DFT results

Formula, Symmetry, Case, Theory, Remark, Result, measured
Cd3Zn2Se4Te, Imm2, -, LDA, -, formation energy per atom -0.5 eV per atom, -
RbTlCu4Cl4I2, "Pm, no. 6", -, PET-MAD-S 1.6 (machine-learned potential), -, formation energy per atom -0.9 eV per atom, -
CaGa2Po4, "I422, no. 97", -, PET-MAD-S 1.6 (machine-learned potential), without LO-TO splitting, top zone-centre optical mode 203 1/cm, -
PbReF6, "R-3m, no. 166", -, TM, -, formation energy per atom -2.2 eV per atom, -
Cd5HgS3TeSe2, "Cm, no. 8", "ε_biax = -2.4% in the (001) plane, all other strains zero", GGA-PBEsol, -, avg. in-plane stress (+ = tension) -3.127 GPa, -
VNi2, "I4/mmm, no. 139", -, r²SCAN+rVV10, -, calculated band gap 0.0 eV, -
MoB, I41/amd, -, GGA-PBEsol, -, N(E) within ~0.2 eV of E_F 0.326 states/eV per atom; arithmetic mean of the Voigt and Reuss shear moduli 218.9 GPa; Young's modulus (Voigt–Reuss–Hill average) 537.5 GPa; elastic stiffness c11 584.8 GPa; elastic stiffness c12 208.3 GPa; elastic stiffness c13 197.3 GPa, "Young's modulus 345 GPa (α, 298 K)"
HgMgSeTe, R3m, -, GGA-PBEsol, -, cell volume per atom 31 Å^3/atom, -
GeSi7, "Cm, no. 8", "ε_biax = +1.6% in the (010) plane, all other strains zero", LDA, doubtful, effective mass of electrons 0.27 m_0, -
KHf2PbSe6, "C2/c, no. 15", -, r²SCAN, -, N(E) within ~0.4 eV of E_F 0.276 states/eV per atom, -
LaCoAlGa, "Cmc2_1, no. 36", in the unit cell of YCoAlGa, TM, -, calculated band gap 0.0 eV, -
Ni8AuInSn2, "P3m1, no. 156", pressure: 8 GPa, r²SCAN, -, N(E) within ~0.4 eV of E_F 0.751 states/eV per atom, -
Ti5MoRh4, "P4/mmm, no. 123", -, MACE-MPA-0 (machine-learned potential), -, bulk modulus 168 GPa, -
FrK2NbO4, "I-42m, no. 121", -, GGA-PBEsol, -, softest optical mode frequency at q = 0 (negative if unstable) 51.03 1/cm; mean clamped-ion dielectric constant 2.963; orientationally averaged refractive index in the long-wavelength limit 1.721; birefringence Δn (n_e − n_o) -0.009, -
SeS, "P1, no. 1", +2% (001) biaxial strain, LDA, -, calculated band gap 1.7 eV, -
okayamalite (Ca2B2SiO7), -, -, SCAN, doubtful: it includes the strain energy of another functional's geometry, formation energy per atom -3.2 eV per atom, -